Simulation summary

| compound | symmetry | system | method | remark | result |
|---|---|---|---|---|---|
| gas-phase electron–SnF$_{4}$(PH$_{3}$) collision process yielding the SnF$_{3}$(PH$_{3}$)⁺ fragment ion, a neutral F atom and 2 free electrons | - | - | B2GP-PLYP-D3(BJ)//ωB97X-D3(BJ) | not checked against measurements | thermodynamic threshold energy at 0 K 12.29 eV |
| an O vacancy in amorphous In-Zn oxide (In:Zn = 1:2) | - | mean over samples, Fermi level at the conduction band minimum, against ½O2 | DD-PBE0 | a learned potential made the glass; not checked against measurements | E$_{f}$ at the most stable site (q = +2) 2.22 eV; E$_{f}$ at the most stable site (q = 0) 2.43 eV |
| diamond-cubic Ge | Fd-3m, No. 227 | Ta$_{\mathrm{i}}$ diffusion, path: the lowest for long-range travel, charge +2 | DFT-PBEsol | - | diffusion energy barrier 1.34 eV |
| amorphous HfO$_{2}$/amorphous SiO$_{2}$ heterostructure | - | Si atom (bonded to 3 O at 1.63 to 1.71 Å and 1 Ti at 2.67 Å; bonded to the added Ti; 1.3 Å into the amorphous SiO2 from the interface) at Ti on Hf's site (charge -3; spin moment 1 μB; at the interface) in a stack | r2SCAN ΔSCF on HSE06 geometries | atoms' shifts narrowly missed their lab check; one small model of the interface; the mean of any spin-split line; includes a wider rearrangement of the stack; atoms move off their sites; the frozen core made Si's shifts 12% too large in test molecules | E$_{B}$(Si 2p, with defect) − E$_{B}$(Si 2p, same atom without defect) -1.84 eV |
| vacuum-separated ZrO$_{2}$ (101) slab containing 4 cation planes and constructed from the non-centrosymmetric orthorhombic structure (space group Pca2_1) | - | bulk polarization along c, pristine surfaces | r2SCAN on r2SCAN+rVV10 geometries | not checked against measurements | total energy of the corresponding bulk phase relative to the bulk m-phase (P21/c) 50.0 meV per cation; ΔE$_{vac}$ (P+ surface minus P− surface) -0.99 eV |
| H solute at the Σ9 (221)[1-10] STGB in fcc Rh | - | number of solute atoms per unit GB area = 1.15 nm⁻² | DFT (r2SCAN) | this method missed its lab check | most negative segregation energy among the sites, from the most stable site in bulk Rh (negative = attractive) -0.34 eV |
| intermetallic Al$_{4}$Ca | I4/mmm, No. 139 | off-center substitutional Ca at the Al site, 4e sublattice of Al | PBEsol + dilute-defect thermodynamics | not checked against measurements; may depend on the cell's size | effective defect formation energy in the stoichiometric compound at low temperature 3.70 eV |
| Al,Y-codoped polar orthorhombic (Pca2_1) ZrO$_{2}$ with Al on 3.12% and Y on 3.12% of the cation sites and compensating vacancies on 1.56% of the O sites | - | fully relaxed, single Zr$_{30}$AlYO$_{63}$ SQS | DFT (LDA) | - | direction-averaged clamped-strain static permittivity 25.0; clamped static relative permittivity along a (long axis) 20.5; static relative permittivity ε$_{r}$ along the b axis at constant strain 26.5; clamped static relative permittivity along the polar axis c 27.8 |
| the gas-phase ion-pair formation e⁻ + SiF2ClBr → SiF2Cl⁺ + Br⁻ + e⁻ | - | - | ωB97M-V//ωB97X-D3(BJ) | not checked against measurements | thermodynamic threshold energy at 0 K 9.36 eV |
| interstitial H in a-InGaZnO$_{4}$ at a reduced density of 5.53 g/cm³ | - | sample-averaged | DD-PBE0 + transition-state theory with r2SCAN prefactors | a learned potential made the glass; the activation energy is too high, to judge by measurements | log10 of the effective defect diffusivity in cm²/s at 100 °C, Fermi level at the conduction band minimum, including trapping at charge -1 -21.4; log10 of the effective defect diffusivity in cm²/s at 200 °C, Fermi level at the conduction band minimum, including trapping at charge -1 -17.1; log10 of the effective defect diffusivity in cm²/s at 300 °C, Fermi level at the conduction band minimum, including trapping at charge -1 -14.3; log10 of the effective defect diffusivity in cm²/s at 400 °C, Fermi level at the conduction band minimum, including trapping at charge -1 -12.4 |
| single gas-phase pair of neutral Li and Hf atoms | - | lowest unrestricted SCF solution located | scalar-relativistic r2SCAN | - | net number of unpaired spins at a separation of 0.125 Å 5; net number of unpaired spins at a separation of 0.15 Å 5; net number of unpaired spins at a separation of 0.2 Å 5; net number of unpaired spins at a separation of 0.25 Å 5; net number of unpaired spins at a separation of 0.3 Å 5; net number of unpaired spins at a separation of 0.35 Å 3 |
| vacancy-compensated Pb-doped Pca2₁ ZrO$_{2}$, Pb on 6.25% of cation sites and vacancies on 3.12% of O sites | - | cell relaxed to zero stress, single Zr$_{30}$Pb$_{2}$O$_{62}$ SQS, lowest-energy polarization inversion path found with no imposed uniformity, 32 f.u. | DFT-PBEsol | not checked against measurements | ferroelectric switching barrier 28.1 meV per formula unit |